## ordered Cd0.75Zn0.25Te0.5Se0.5 (Pm, No. 6), biaxially strained by -0.75% in the (001) plane
Stillinger-Weber (force field) results
ΔE vs. the undeformed cell: 0.988 meV/atom
average of the two in-plane principal stresses (tension taken as positive): -0.712 GPa

## AuCu3-type lanthanum tristannide, +0.75% uniaxial strain parallel to [001]
PET-MAD-S 1.6 (machine-learned potential) results
ΔE vs. the undeformed cell: 0.265 meV/atom
applied uniaxial stress (σ > 0 for tension): 0.357 GPa

## Pb2TeSeO6 (Pm, No. 6), -3% [010] uniaxial strain, lateral dimensions fixed
SevenNet-l3i5 (machine-learned potential) results
ΔE vs. the undeformed cell: 2.835 meV/atom
applied uniaxial stress (σ > 0 for tension): -1.806 GPa

## ordered Hf0.25Ti0.75O2 (Cmmm, No. 65), biaxially strained by -0.5% in the (001) plane
SevenNet-l3i5 (machine-learned potential) results
ΔE vs. the undeformed cell: 0.573 meV/atom
average of the two in-plane principal stresses (tension taken as positive): -1.648 GPa

## MgCuP (Pnma), +1.8% shear strain between [001] and [010]
DFT (PBE) results
ΔE vs. the undeformed cell: 0.725 meV/atom
τ: 0.864 GPa

## Mo2SSe3 (P3m1), +3% biaxial strain in the (0001) plane
GFN1-xTB (tight binding) results
remark: doubtful: it relaxed to a cell whose proportions differ from the given one's by over 8%
ΔE vs. the undeformed cell: 16.56 meV/atom
average of the two in-plane principal stresses (tension taken as positive): 4.349 GPa

## ordered Mg0.5Zn0.5O (P4/mmm, No. 123), biaxially strained by -0.75% in the (100) plane
DFT (PBE) results
ΔE vs. the undeformed cell: 1.274 meV/atom
average of the two in-plane principal stresses (tension taken as positive): -2.496 GPa

## tantalum titanium silicide TaTi3Si4 (Pmmm, No. 47), biaxially strained by +0.8% in the (001) plane
PET-OMAD-S (machine-learned potential) results
ΔE vs. the undeformed cell: 1.049 meV/atom
average of the two in-plane principal stresses (tension taken as positive): 1.474 GPa

## ordered Ga0.5In0.5P0.5Sb0.5 (R3m, No. 160), -0.8% uniaxial strain parallel to [0001]
revPBE+D3 results
ΔE vs. the undeformed cell: 0.595 meV/atom
applied uniaxial stress (σ > 0 for tension): -0.841 GPa

## Ti4AgCu3 (Amm2), +1% biaxial strain in the (001) plane
PET-MAD-S 1.6 (machine-learned potential) results
ΔE vs. the undeformed cell: 1.411 meV/atom
average of the two in-plane principal stresses (tension taken as positive): 1.519 GPa

## Ba2ZrTiO6 (Fm-3m), -1.6% biaxial strain in the (110) plane
DFT (PBEsol) results
ΔE vs. the undeformed cell: 8.134 meV/atom
average of the two in-plane principal stresses (tension taken as positive): -5.911 GPa

## B20 RuGe (P213), +1% biaxial strain in the (111) plane
DFT (PBEsol) results
ΔE vs. the undeformed cell: 3.404 meV/atom
average of the two in-plane principal stresses (tension taken as positive): 3.877 GPa

## La2FeScO6 (R-3), -1.5% uniaxial strain along [0001]
PET-OMat-S (machine-learned potential) results
ΔE vs. the undeformed cell: 1.846 meV/atom
applied uniaxial stress (σ > 0 for tension): -3.103 GPa

## Ta2WMoSe8 (Pmm2), +3.6% biaxial strain in the (010) plane, other dimensions held
DFT-LDA results
ΔE vs. the undeformed cell: 32.61 meV/atom
average of the two in-plane principal stresses (tension taken as positive): 6.774 GPa

## cobalt nickel germanide Co3NiGe4 (R3, No. 146), biaxially strained by -0.8% in the (0001) plane
PET-OMAD-S (machine-learned potential) results
ΔE vs. the undeformed cell: 1.460 meV/atom
average of the two in-plane principal stresses (tension taken as positive): -2.459 GPa

## potassium platinum nickel hydride K4PtNiH4 (P4/mmm, No. 123), -2% uniaxial strain parallel to [110]
DFT (PBE) results
ΔE vs. the undeformed cell: 0.937 meV/atom
applied uniaxial stress (σ > 0 for tension): -0.745 GPa

## Gd3CSb (Pm-3m, No. 221), [110], [001] shear strain component = +6.75%
PET-OMat-S (machine-learned potential) results
ΔE vs. the undeformed cell: 13.37 meV/atom
τ: 2.614 GPa

## magnesium cobalt oxide MgCoO2 (Cm, No. 8), biaxially strained by -1% in the (100) plane
MACE-MPA-0 (machine-learned potential) results
ΔE vs. the undeformed cell: 1.442 meV/atom
average of the two in-plane principal stresses (tension taken as positive): -1.877 GPa

## CoMoS2Se2, two-dimensional crystal, uniaxially strained in-plane by +3%, normal to a shortest lattice vector, remaining dimensions unchanged
MACE-MPA-0 (machine-learned potential) results
ΔE vs. the undeformed cell: 9.162 meV/atom
in-plane uniaxial stress (+ tensile, − compressive): 3.023 N/m

## Li2CdMn3O8 (R-3m), +3% biaxial strain in the (11-20) plane
MACE-MPA-0 (machine-learned potential) results
ΔE vs. the undeformed cell: 11.91 meV/atom
average of the two in-plane principal stresses (tension taken as positive): 5.167 GPa

## AgAlMo2O8 (P2), -1.5% biaxial strain in the (001) plane
MACE-MPA-0 (machine-learned potential) results
ΔE vs. the undeformed cell: 2.788 meV/atom
average of the two in-plane principal stresses (tension taken as positive): -2.626 GPa

## ordered GaAs0.6Sb0.4 (R3m, No. 160), biaxially strained by +1% in the (0001) plane
SevenNet-0 (machine-learned potential) results
ΔE vs. the undeformed cell: 1.335 meV/atom
average of the two in-plane principal stresses (tension taken as positive): 0.802 GPa

## Bi5SbS9, two-dimensional crystal, +2% in-plane biaxial strain
DFT (PBE) results
ΔE vs. the undeformed cell: 5.525 meV/atom
mean in-plane 2D stress (positive = tensile): 1.614 N/m

## Au2AgSn intermetallic (P-6m2, No. 187), biaxially strained by -2% in the (0001) plane
PET-OMAD-S (machine-learned potential) results
ΔE vs. the undeformed cell: 4.804 meV/atom
average of the two in-plane principal stresses (tension taken as positive): -1.845 GPa